Computed values

formula & space group & theory & bulk modulus [GPa] \\
\hline
monoclinic NiCuIn₂ & P2/m & MACE-MPA-0 (machine-learned potential) & 83 \\